A Zn atom (bonded to 4 O; 3.49 Å from the defect) at interstitial H (charge -1; as H on metal; nearest metals Zn at 1.6 Å, Zn at 1.8 Å, Zn at 3.1 Å, Zn at 3.2 Å and Ga at 3.3 Å) in amorphous Ga-Zn oxide (Ga:Zn = 1:5) was studied in r²SCAN (remark: not checked against measurements; a learned potential made the glass; usually not the lowest form at this charge; without the cell's charged background, about 0.2 eV higher per unit of positive charge; with the core hole its sign may differ), where its initial-state Zn 1s binding-energy shift (relative to its element's mean in the defect-free film) equals -0.48 eV and its initial-state Zn 1s binding-energy shift (relative to the same atom without the defect) equals -0.02 eV. Within r²SCAN, a Zn atom (bonded to 4 O; 3.94 Å from the defect) at interstitial H (charge -1; as H on metal; nearest metals Zn at 1.6 Å, Zn at 2.0 Å, Zn at 3.2 Å, Ga at 3.2 Å and Zn at 3.5 Å) in non-crystalline Ga-Zn oxide of metal composition Ga:Zn = 1:1 (remark: not checked against measurements; a learned potential made the glass; usually not the lowest form at this charge; without the cell's charged background, about 0.2 eV higher per unit of positive charge; with the core hole its sign may differ) is found to have an initial-state Zn 1s binding-energy shift (relative to its element's mean in the defect-free film) of -0.20 eV and an initial-state Zn 1s binding-energy shift (relative to the same atom without the defect) of -0.23 eV. A Zn atom (bonded to 4 O and 1 H; to 5 O without the defect; 2.16 Å from the defect) at an O vacancy holding one H (charge +1; as H on metal; the missing O was bonded to 1 In and 3 Zn; nearest metals In at 1.8 Å, Zn at 2.1 Å, Zn at 2.2 Å, Zn at 2.2 Å and In at 3.3 Å) in non-crystalline In-Zn oxide of metal composition In:Zn = 1:3 was studied in r²SCAN (remark: not checked against measurements; a learned potential made the glass; without the cell's charged background, about 0.2 eV higher per unit of positive charge; with the core hole its sign may differ), where its initial-state Zn 1s binding-energy shift (relative to its element's mean in the defect-free film) equals 0.01 eV and its initial-state Zn 1s binding-energy shift (relative to the same atom without the defect) equals 0.37 eV. A Zn atom (neighbours O at 1.93, 1.98, 2.02 and 2.40 Å; nearest metal Zn at 2.98 Å; 2.41 Å from the defect) at interstitial H (charge +1; as a hydroxyl; nearest metals Zn at 2.3 Å, Zn at 2.4 Å, Zn at 2.5 Å, Zn at 2.6 Å and Zn at 3.1 Å) in amorphous In-Zn oxide (In:Zn = 1:5) was studied in r²SCAN (remark: not checked against measurements; a learned potential made the glass; without the cell's charged background, about 0.2 eV higher per unit of positive charge; with the core hole its sign may differ), where its initial-state Zn 1s binding-energy shift (relative to its element's mean in the defect-free film) equals 0.73 eV and its initial-state Zn 1s binding-energy shift (relative to the same atom without the defect) equals 0.45 eV. A Zn atom (bonded to 5 O; 3.17 Å from the defect) at interstitial H (charge -1; as H on metal; nearest metals Ga at 1.6 Å, In at 1.9 Å, Zn at 2.7 Å, Zn at 3.0 Å and Ga at 3.2 Å) in amorphous multicomponent oxide with In, Ga and Zn cations in a mole ratio of 2:1:3 was studied in r²SCAN (remark: not checked against measurements; a learned potential made the glass; usually not the lowest form at this charge; without the cell's charged background, about 0.2 eV higher per unit of positive charge; with the core hole its sign may differ), where its initial-state Zn 1s binding-energy shift (relative to its element's mean in the defect-free film) equals -0.60 eV and its initial-state Zn 1s binding-energy shift (relative to the same atom without the defect) equals -0.02 eV. A Zn atom (bonded to 5 O; 3.99 Å from the defect) at interstitial H (charge +1; as a hydroxyl; nearest metals Ga at 2.5 Å, Ga at 2.6 Å, Ga at 2.6 Å, Ga at 3.1 Å and Ga at 3.2 Å) in amorphous multicomponent oxide with In, Ga and Zn cations in a mole ratio of 1:4:1 was studied in r²SCAN (remark: not checked against measurements; a learned potential made the glass; without the cell's charged background, about 0.2 eV higher per unit of positive charge; with the core hole its sign may differ), where its initial-state Zn 1s binding-energy shift (relative to its element's mean in the defect-free film) equals -0.32 eV and its initial-state Zn 1s binding-energy shift (relative to the same atom without the defect) equals 0.01 eV. A Zn atom (bonded to 4 O; 3.68 Å from the defect) (the higher in shift of 2 such) at an O vacancy with one H 4.2 Å away (charge -1; as H on metal; the missing O was bonded to 1 Ga and 3 Zn; the metals nearest to the vacant site are Zn at 1.4 Å, Zn at 1.4 Å, Zn at 1.6 Å, Zn at 3.4 Å and Zn at 3.4 Å) in amorphous multicomponent oxide with In, Ga and Zn cations in a mole ratio of 1:3:6 was studied in r²SCAN (remark: not checked against measurements; a learned potential made the glass; metals trap two of the electrons, and in HSE06 such forms are almost never as stable as charge +1; without the cell's charged background, about 0.2 eV higher per unit of positive charge; with the core hole its sign may differ), where its initial-state Zn 1s binding-energy shift (relative to its element's mean in the defect-free film) equals 0.20 eV and its initial-state Zn 1s binding-energy shift (relative to the same atom without the defect) equals 0.02 eV. Within r²SCAN, a Zn atom (bonded to 5 O; 3.91 Å from the defect) at an O vacancy (charge 0; the missing O was bonded to 1 In and 3 Zn; nearest metals Zn at 1.9 Å, In at 2.2 Å, Zn at 2.3 Å, Zn at 2.3 Å and In at 3.3 Å) in non-crystalline In-Zn oxide of metal composition In:Zn = 2:1 (remark: not checked against measurements; a learned potential made the glass; includes a lasting rearrangement of the glass; with the core hole its sign may differ) is found to have an initial-state Zn 1s binding-energy shift (relative to its element's mean in the defect-free film) of 0.02 eV and an initial-state Zn 1s binding-energy shift (relative to the same atom without the defect) of 0.01 eV.